DFT results

cubic TaNa₂Br₆ (Fm3̄m, #225) / DFT-r2SCAN / volume 30.6 A^3/atom
orthorhombic Al₂CuPt (Cmme, #67) / DFT-PBEsol / formation enthalpy -0.63 eV atom⁻¹
tetragonal Ni₃Ir₅ (I4̄m2, #119) / MACE-MPA-0 (machine-learned potential) / K_0 313 GPa
tetragonal Cu₂Cs₃I (P4/mmm, #123), using the Cs₃Au₂I cell parameters / DFT-PBEsol / computed band gap E_g 0.42 eV